Simulation summary

When LiFe2IO6 in R3 (on the lattice of LiNi2IO6) is calculated with hybrid DFT (HSE06), the calculated smallest direct gap is 2.828 eV and the largest spin moment on one atom is 4.065 μB.

We ran hybrid DFT (HSE06) on MnPbF6 in R-3, rhombohedral and found that its net magnetic moment is 0.38 μB per atom.

When CuAg2 in P4/mmm, tetragonal is calculated with hybrid DFT (HSE06) (remark: doubtful: it includes the strain energy of another functional's geometry), the formation energy is 0.06 eV per atom.

Measurements on unstrained BaO (NaCl type, Fm-3m) find a smallest direct gap of 3.98 eV (single crystal, 2 K, direct gap at X point). We ran hybrid DFT (HSE06) on NiAs-type BaO in P63/mmc, hexagonal (-2% biaxial strain parallel to (11-20)) and found that its calculated smallest direct gap is 3.796 eV, its energy relative to the unstrained cell is 6.959 meV/atom and its mean in-plane stress, positive in tension is -2.731 GPa.

We ran DFT (r2SCAN) on VTa2CN2 in Cm, monoclinic and found that its mean distance from the V site to its 6 nearest neighbours is 2.166 Å.

When V10InGa in C2/m (+2% biaxial strain in the (100) plane) is calculated with DFT-PBEsol, the volume is 13.9 Å³ per atom.

When MgCdPb2P4 in I-4 is calculated with LMBJ, the hole mass (harmonic mean over directions) is 0.177 m_e.

When ordered CdSiP0.5Sb1.5 in C2, monoclinic is calculated with DFT-PBEsol, the hole mass (harmonic mean over directions) is 0.089 m_e, the shear modulus (Hill average) is 26.63 GPa, the Young's modulus (Hill average) is 69.15 GPa, the highest zone-centre vibration of the computed cell is 428.5 cm⁻¹, the Poisson's ratio (Hill average) is 0.298 and the longitudinal speed of sound in a polycrystal is 4.236 km/s.